DFT results

Within r2SCAN, DyK3O7Si2 (space group #193) (T = 300 K) is found to have a phonon thermal conductivity of 1.2 W/(m·K), a phonon thermal conductivity of the isotopically pure crystal of 1.2 W/(m·K), a lattice thermal conductivity including grain-boundary scattering (100 nm grains) of 1.1 W/(m·K), a thermal diffusivity of the lattice of 0.60 mm²/s, an isochoric heat capacity per unit volume of 2.00 MJ/(m³ K) and a heat-capacity-weighted anharmonic linewidth-to-frequency ratio in percent of 4.3.

GeIO6Rb (space group #149) (T = 300 K) was studied in r2SCAN, where its phonon thermal conductivity equals 6.2 W/(m·K), its phonon thermal conductivity of the isotopically pure crystal equals 6.3 W/(m·K), its lattice thermal conductivity including grain-boundary scattering (100 nm grains) equals 4.8 W/(m·K), its thermal diffusivity of the lattice equals 3.2 mm²/s, its isochoric heat capacity per unit volume equals 1.92 MJ/(m³ K) and its heat-capacity-weighted anharmonic linewidth-to-frequency ratio in percent equals 1.3.